DFT results

BaNdZn3GaO7 (P6_3mc) was studied in r2SCAN, where its Vzz(Ba) equals -1.69 ×10²¹ V/m², its asymmetry parameter of the electric field gradient at Ba equals 0.00, its magnitude of e²qQ/h at the Ba site equals 9.62 MHz, its highest-frequency Ba NQR line equals 4.81 MHz, its Vzz(Zn) equals -4.70 ×10²¹ V/m² and its asymmetry parameter of the electric field gradient at Zn equals 0.47.
La2MgMnO6 (R-3) was studied in r2SCAN+U, where its Vzz(O) equals 5.02 ×10²¹ V/m², its asymmetry parameter of the electric field gradient at O equals 0.29, its magnitude of e²qQ/h at the O site equals 3.11 MHz and its highest-frequency O NQR line equals 0.917 MHz.
Within r2SCAN, Mn5Al (Cmmm) is found to have a D(EF) of 0.59 per eV per atom.
K2Na3TlBr6 (C2/m) was studied in r2SCAN+rVV10, where its me*[001] equals 0.48 m_0 and its electron effective mass along the b axis equals 0.87 m_0.